First-principles data

formula, space group, system, theory, remark, result
a-In-Zn-O (cation ratio In:Zn = 5:1), -, "O atom (bonded to 4 In at 2.17 to 2.28 Å), undefected host, quenched structure no. 1", r2SCAN with semicore states, such values missed their lab check; a learned potential made the glass, ¹⁷O quadrupolar coupling constant C_Q 2.94 MHz
amorphous InGaZnO_x (In/Ga/Zn molar ratio 4/2/3), -, "O atom (bonded to 3 In and 1 Ga; to 2 In and 1 Ga without the defect; 2.43 Å from the defect) at interstitial H (charge -1; as H on metal; nearest metals In at 1.9 Å, Ga at 2.0 Å, Ga at 2.1 Å, Ga at 2.8 Å and Zn at 3.4 Å)", LAK on r2SCAN geometries, such values missed their lab check; a learned potential made the glass; usually not the lowest form at this charge, ¹⁷O quadrupolar coupling constant C_Q -4.30 MHz
Si-terminated TaSi2(10-12) surface with one Si atom at 1.9 Å depth replaced by B, -, B shifts off the site during geometry optimization, r2SCAN+rVV10 on rescaled rev-vdW-DF2 geometries, the same calculation in rev-vdW-DF2 missed its lab check on pure metals, "ΔE_sub (B from BH3(g) − 3/2 H2(g), Si to Si(s)) 0.39 eV; segregation energy relative to the equivalent site 4.2 Å below the surface (negative if this site is favored) -0.16 eV"
the gas-phase dissociative ionization e⁻ + Si(GeH3)F3 → Si(GeH3)F2⁺ + F + 2 e⁻, -, -, B2GP-PLYP-D3(BJ)//ωB97X-D3(BJ), not checked against measurements, 0 K thermochemical threshold energy 14.15 eV
gaseous ZnPh, -, name: phenylzinc, PBE0-D3(BJ)//ωB97X-D3(BJ), not checked against measurements, vertical ionization potential 7.23 eV; adiabatic ionisation potential (AIP) 7.10 eV; EA_vert 0.95 eV; EA (adiabatic) 1.09 eV; VDE of the anion 1.23 eV
reaction 3 Mo(C6H6)2(g) + SiH3N(CH3)2(g) → Mo3Si(s) + 6 C6H6(g) + CH3NCH2(g) + 2 H2(g), -, -, RPBE//rev-vdW-DF2, "this method missed its lab check, putting depositions too far uphill", ΔE_rxn (electronic) -5.62 eV; ΔG at 200 °C with each gas at 1 bar -9.28 eV; ΔG at 300 °C with each gas at 1 bar -10.00 eV; ΔG at 400 °C with each gas at 1 bar -10.72 eV
amorphous In-Ga-Zn oxide (In:Ga:Zn = 1:1:4), -, "O atom (bonded to 1 In and 3 Zn; 3.78 Å from the defect) at interstitial H (charge -1; as a hydroxyl; nearest metals Zn at 2.3 Å, In at 2.6 Å, Ga at 2.7 Å, In at 2.8 Å and Ga at 2.8 Å)", r2SCAN, "not checked against measurements; a learned potential made the glass; it may ionize in a larger cell; metals trap two of the electrons, and in HSE06 such forms are almost never as stable as charge +1; without the cell's charged background, about 0.2 eV higher per unit of positive charge; with the core hole its sign may differ", initial-state contribution to the O 1s binding energy shift from the average over O atoms in the defect-free film -0.13 eV; initial-state O 1s core-level binding energy shift relative to the same atom in the defect-free structure 0.00 eV
reaction Si2* → 2 Si* on Si-terminated C54-TiSi2(111), -, -, harmonic transition-state theory on rev-vdW-DF2, this method missed its lab check on barriers; the surface itself rearranges; the saddle has no imaginary mode on a rigid slab, "log10 of the reverse rate coefficient in s⁻¹ per surface site at 300 °C, for unit coverages of the reacting species 11.9"
quartz-type germanium(IV) oxide, -, substitutional B on the O site, HSE06, -, "nearest-neighbour distance d_NN of B (neighbour: O), charge +3 1.32 angstrom; off-center distance of the B dopant, charge state +3 2.89 angstrom; nearest-neighbour distance d_NN of B (neighbour: O), charge +1 1.31 angstrom; off-center distance of the B dopant, charge state +1 2.52 angstrom; nearest-neighbour distance d_NN of B (neighbour: O), charge -1 1.29 angstrom; off-center distance of the B dopant, charge state -1 0.27 angstrom"
Cu(111) (clean surface), -, "O atom (bonded to C and Hf, and to Cu of the surface; one of 2 alike) of intact adsorbed Hf(OMe)4, adsorption density 1.14 nm⁻²", RPBE ΔSCF on r2SCAN+rVV10 geometries, not checked against measurements, "core-level O 1s binding-energy shift (relative to O bonded to C and Hf in gaseous Hf(OMe)4, after adding the adsorbate-free surface's work function) -1.08 eV"
YCBr, C2/m, "r2SCAN structure, axes b < a < c", HSE06 + Boltzmann transport with a constant mean free path, "the same calculation in r2SCAN missed its lab check; without dispersion, so weakly bound layers or chains may lie too far apart; so anisotropic that a polycrystal's value can lie far from the mean; numerically unsure, as it hardly conducts in one direction", "ordinary R_H at 295 K (low-field limit, directional average, negative if electron-like) -5.89 ×10⁻¹⁰ m³/C"
"aqueous conversion of [Ca(C2H3O2)(H2O)6]⁺ (dodecahedral, singlet, ligand bound by 2 carboxyl O) to [Ca(C2H3O2)(H2O)7]⁺ (square antiprismatic, singlet, ligand bound by 1 carboxyl O)", -, "balanced by liquid water; ligand, in any protonation state: acetate", LC-ωPBE-D3(BJ)/SMD//B3LYP-D4 with no outer waters, not checked against measurements, ΔG°(25 °C) 9.9 kJ/mol
bare Ru(0001) slab, -, "reaction [C5H7N2]* + Ru(tmm)(CO)3 → [C5H7N2]Ru(tmm)(CO)2* + CO (Ru(tmm)(CO)3 = tricarbonyl(trimethylenemethane)ruthenium) at a full inhibitor layer of 1,3-dimethylimidazol-2-ylidene (bound by IMe → C5H7N2* + ½ H2; 3.8 per nm²), less one molecule per cell,, 1.57 nm² surface unit cell", r2SCAN+rVV10, not checked against measurements, "final-state energy with products adsorbed, relative to reactants at infinite separation -0.22 eV; ΔE, separated reactants → separated products 1.19 eV"
the aqueous equilibrium [TiF3(H2O)3]⁺ + F⁻ ⇌ [TiF4(H2O)2] + H2O, -, -, ωB97M-V/C-PCM//B3LYP-D4 with no outer waters, the same calculation in ωB97M-V/SMD missed its lab check, binding constant expressed as log10 K at 25 °C 29.4
fluorine-on-oxygen substitutional defect in amorphous indium-gallium-zinc oxide (In:Ga:Zn molar ratio of 2:1:2), -, "E_F at CBM, vs. ½F2 and ½O2, original O-site coordination: 1 Ga (1.90 Å) + 2 In (2.04, 2.11 Å)", HISS, a learned potential made the glass; not checked against measurements; one site in one model, charged-state formation energy (q = +1) -0.90 eV; charged-state formation energy (q = -1) 0.03 eV
Ga2NiLu, "Cmcm, no. 63", "relaxed using the r2SCAN functional, a the shortest axis and b the longest", LAK, -, ballistic conductance per unit area across the (111) plane 0.514 ×10¹⁵ S/m²
amorphous InGaZnO_x (In/Ga/Zn molar ratio 3/1/2), -, "In atom (neighbours O at 2.04, 2.09, 2.11, 2.15 and 2.32 Å; nearest metal Zn at 3.16 Å; 5.11 Å from the defect) at an O vacancy (charge +1; the missing O was bonded to 3 In and 1 Zn; nearest metals Zn at 1.7 Å, In at 2.1 Å, In at 2.4 Å, In at 2.7 Å and In at 3.4 Å)", HSE06 on r2SCAN geometries, not checked against measurements; a learned potential made the glass; it may ionize in a larger cell; this method's Ga and In couplings were 30 to 70% too small in two measured radicals; the isotropic part lacks core polarization; this form is never the stable one in HSE06, ¹¹⁵In hyperfine tensor average (A_xx + A_yy + A_zz)/3 86.0 MHz; smallest-magnitude eigenvalue of the In-115 hyperfine matrix 85.0 MHz; principal ¹¹⁵In hyperfine coupling constant of intermediate magnitude 85.0 MHz; largest-magnitude principal value of the ¹¹⁵In hyperfine tensor 88.0 MHz
the reaction C2* → 2 C* on Ni/Si-terminated NiSi(111), -, -, rev-vdW-DF2, -, "C···C distance in the TS, breaking bond 2.45 angstrom; ν_imag of the transition state (magnitude, slab frozen) 64 cm-1; q_Bader(ads) at the TS -3.46 e; zero-point energy correction to the forward activation energy -0.06 eV"
two-atom system of uncharged Sc and Rb in free space, -, "lowest-energy state found, zero impact parameter, as a function of c.m. collision energy", scalar-relativistic MP2, not checked against measurements, closest-approach distance at 1000 eV 0.555 angstrom
bare NiAl(110), -, "surface Ni atom (bonded to 6 Al and 3 Ni, and to O of the adsorbate; 0.2 Å below the adsorbate-free surface's top heavy atom) beside intact adsorbed SO2, coverage 1.08 per nm²", r2SCAN+rVV10, -, shortest Ni-Al bond distance 2.29 angstrom; distance from Ni to its farthest bonded Al neighbor 2.69 angstrom; shortest Ni–Ni bond 2.67 angstrom; d_max(Ni–Ni) 2.76 angstrom; substrate–adsorbate bond distance d(Ni–O) 2.20 angstrom
amorphous Al2O3 with 7.2 OH/nm², -, "reaction [C6H5S]* + MoCl5 → Cl* + [C6H5S]MoCl4 at a full inhibitor layer of benzenethiol (bound by PhSH + OH* → C6H5S* + H2O; 2.7 per nm²), less one molecule per cell,, 1.11 nm² surface unit cell", HSE06-D3(BJ)//r2SCAN+rVV10, not checked against measurements; an unconfirmed saddle; one patch of a glass that a learned potential made; the slab has a lower form, transition-state energy relative to the separated reactants -1.15 eV; E_a from the adsorbed state 0.71 eV
pristine CoSi2(111) terminated by a complete Si–Co–Si triple layer, -, "surface Co atom (bonded to 6 Si, and to N of the adsorbate; 0.5 Å below the adsorbate-free surface's top heavy atom; one of 2 alike) beside reacted NF3 (split into N (on Co and Si) and 3 × F (on Si)), adsorption density 0.91 nm⁻²", r2SCAN on r2SCAN+rVV10 geometries, other products may be lower, "Bader effective charge of cobalt in the ground state -0.63 e; net Bader charge of the core-ionized cobalt atom, core-hole charge included -0.41 e"
"hydroxylated m-ZrO2(-111), bridging OH coverage 4.5 nm⁻²", -, "reaction O-H* + HfCl4 → O-HfCl3* + HCl at a full inhibitor layer of acetylacetone (enol) (bound by Hacac + OH* → C5H7O2* + H2O; 3.0 per nm²), less one molecule per cell,, 1.33 nm² surface unit cell", HSE06-D3(BJ)//r2SCAN+rVV10, not checked against measurements; a lower path may exist; the reference layer relaxed to a lower form; the top may be a constrained point on the way into the layer, "transition-state energy relative to the separated reactants -1.33 eV; transition-state energy difference between the inhibited and uninhibited surfaces (inhibited − uninhibited, each at its best site) 1.48 eV"
"Si-terminated MnP-type RhSi(001) with a flat, clean surface", -, "cut with its top layer 0.73 Å above the next (Si) layer, primitive surface cell", LAK + Boltzmann transport, the same calculation in r2SCAN missed its lab check on pure metals, "complement of the specularity parameter, 1 - p (0 for specular scattering) 0.288; dρ/d(1/t) per surface in the thick-film limit, averaged over transport directions 40.96 μΩ cm nm; thickness-normalised excess resistivity Δρ·d for one surface of a thick film, current in the [010] direction 3.46 μΩ cm nm; thickness-normalised excess resistivity Δρ·d for one surface of a thick film, current in the [100] direction 78.44 μΩ cm nm; surface diffuseness 1 − p of the unrelaxed structure (0 = fully specular) 0.333; resistivity increase due to surface scattering times film thickness, per surface, for thick films with specularity set to zero 142.39 μΩ cm nm"